First-principles data

Task: estimate the PET-MAD-S 1.6 (machine-learned potential) result for Ta2W2CN3 [Fmm2].
Answer: volume 11 Å³/atom

Task: estimate the PW91 result for Al replacing Si in β-Si3N4 (1 in 12) (remark: doubtful).
Answer: net spin moment of the cell 0.356 μB and largest spin moment on one atom 0.112 μB

Q: What does rev-vdW-DF2 give for a sheet of alpha-SnSe (1 layer)?
A: The mean distance to the nearest neighbour is 2.722 Å, the height between the outermost atoms is 2.804 Å, the lattice constant a is 4.271 Å and the lattice constant b is 4.343 Å.

Task: estimate the MACE-MPA-0 (machine-learned potential) result for a HfTiO4(1 0 0) slab [C2/m] (18.3 Å film).
Answer: surface energy 1.5 J/m2

Q: What does LDA give for Sn replacing Al (site 3 of 3) in TiTaAl6 [Cmmm] (under +1.5% of biaxial strain in the (001) plane ({110} on the underlying tetragonal axes), 1 in 24)?
A: The density of states within about 0.4 eV of the Fermi level is 0.292 states/eV per atom.

Task: estimate the PBE result for a Ni2SbTe2(11-20) slab [P63/mmc] (3.9 Å film).
Answer: calculated band gap 0.0 eV

Q: What does PBE+D3(BJ) give for a neutral Hf vacancy in HfSiTe [P4/nmm] (24-atom cell, from the pure elements)?
A: The formation energy is 4.4 eV.

Task: estimate the PBE result for Zn replacing Ga in AlScGaN3 [I4mm] (1 in 5) (remark: doubtful: it includes the strain energy of another functional's geometry).
Answer: substitution energy 1.4 eV

Task: estimate the vdW-DF-cx result for a neutral Li-on-Fe antisite in Li3FeN2 [C2/c] (24-atom cell, from the pure elements) (remark: doubtful: it includes the strain energy of another functional's geometry).
Answer: formation energy 0.3 eV

Task: estimate the revTPSS result for an α-Ga2O3(0001) slab [R-3c] (9.1 Å film).
Answer: electron affinity 4.1 eV
As measured, Ga2O3 (C2/m) has an electron affinity of 4 eV (approximate).

Q: What does LDA give for a CuPt-ordered Ga2PAs(11-20) slab [R3m] (5.9 Å film)?
A: The ionization energy is 5.4 eV.

Task: estimate the MACE-MPA-0 (machine-learned potential) result for a neutral Cu interstitial in GeSi2 [C2/m] (36-atom cell, Ge-rich).
Answer: formation energy 1.3 eV